At the r2SCAN+SOC level, a (110)-oriented Ir5W4Zn surface in P4/mmm (t_film = 7.8 Å) shows a work function of 4.92 eV.
At the MACE-MPA-0 (machine-learned potential) level, Cu5PtZn6 in Immm shows a G_Hill of 37.39 GPa, an E_Hill of 101.6 GPa, a Poisson's ratio (Voigt–Reuss–Hill average) of 0.358, a polycrystalline P-wave velocity of 4.242 km/s, a shear sound speed (polycrystalline) of 1.994 km/s and a θD from elastic constants of 281.9 K.
According to r2SCAN+SOC, AgAu6In3 in P2_1/m has a density of states within about 0.4 eV of the Fermi energy of 0.289 states/eV per atom.
According to HSE06, Sb_S (site 1 of 3) in Ba2HgS3 in Pnma (1/24 substitution) has a unit cell dimension a of 9.025 Å, a lattice parameter b of 4.384 Å, a cell length c of 17.42 Å, a mean distance between the dopant and its 2 nearest neighbours of 2.708 Å and a ΔV/V (per-atom volumes) of 1.341 %.
At the HLE16 level, ferropseudobrookite (FeO5Ti2) shows a net magnetic moment μ of 0.50 μ_B/atom.
According to PET-OMat-S (machine-learned potential), CoGa4IrSc2 in Amm2 has a ΔEf of -0.61 eV per atom.
According to PBEsol, BaSiSr in F-43m has a bulk modulus K of 26 GPa.
According to HSE06, Al2Mg3Pb10S15 in Cm (well-separated dopants) has a computed largest gap near EF of 1.007 eV.
At the mBEEF level, Cu substituting for Sb (next to 3 Se and 3 Te) in Sb2Se2Te in R3m (1 in 14) (remark: doubtful: it includes the strain energy of another functional's geometry) shows a substitution energy of 0.77 eV.
At the r2SCAN level, neutral V_Na in F6Na2Th in P-31m (27-atom simulation cell, with respect to the elemental phases) shows a ΔEf of 7.64 eV.
According to r2SCAN, a neutral B vacancy in MgRh3B in Pm-3m (35-atom cell) has a mean radial displacement of the defect's first coordination shell (positive outward) of -0.128 Å and a largest displacement magnitude among host-lattice atoms of 0.171 Å.
At the PET-MAD-S 1.6+D3(BJ) (machine-learned potential) level, Cd_Hg in Ag2HgSnTe4 in I-42m (1/4 substitution) shows a substitution energy of -0.71 eV.
At the r2SCAN level, Fe_Nb in Co2Nb in Fd-3m (1/8 substitution) shows a spin polarisation near the Fermi level of -13.33 % and a maximum local spin moment of 2.977 Bohr magnetons.
According to PBEsol, a slab model of the (0001) surface of CuPt2 (~13 Å thick, outermost Pt replaced by Pd) has an average distance from each atom to its closest neighbor of 2.604 Å, a thickness d from the bottommost to the topmost atom of 10.81 Å and a minimum distance d_min from a substitution site to any atom in the rest of the slab of 2.590 Å.
At the HISS level, the (001) surface of Ca4Mg in P-421c (15.4 Å film) shows a computed Eg of 0.00 eV.
At the r2SCAN level, CeFeGe3 in Fmm2 (remark: doubtful: the average over energy may be far from the value at the Fermi level itself, and can even change the other way) shows a density of states within about 0.4 eV of the Fermi energy of 1.499 states/eV per atom.
According to mBEEF, a neutral O vacancy (next to 1 O) in Ag6TeO8 in R-3 (30-atom cell) has a density of states within about 0.4 eV of the Fermi energy of 0.443 states/eV per atom.
At the r2SCAN+rVV10 level, a (110)-oriented InLaMgSr surface in F-43m (t_film = 5.6 Å) shows a work function of 2.75 eV.
At the PBEsol level, neutral V_Ru (next to 9 Al, 4 Ni and 1 Ru) in Al6NiRu3 in Amm2 (30-atom simulation cell, with respect to the elemental phases) shows a ΔEf of 1.52 eV.
According to PBEsol, CaPbTe2 in P4/mmm has a computed Eg of 0.91 eV.
According to LDA, Ge2PdPt5Si in Amm2 (remark: doubtful: it includes the strain energy of another functional's geometry) has a ΔEf of -0.52 eV per atom.
At the DD-r2SCANH level, Cl6Cs2Se in Fm-3m shows a computed largest gap near EF of 4.811 eV and a computed HOMO-LUMO gap of 4.811 eV.
At the LDA level, AsSe2 in C2 shows an electron effective mass of 0.95 m_e.
At the MACE-MPA-0 (machine-learned potential) level, MnTa2 in I4/mmm shows a bulk modulus K of 265 GPa.